Calculated properties

## tetragonal ordered Cd0.5Zn0.5GeAs2 (I-4)
r²SCAN results
magnetization M: 0.00 μB/atom

## Dy2YTaO7 (Cmcm)
HSE results
remark: 4f moments left out
magnetization M: 0.00 μB/atom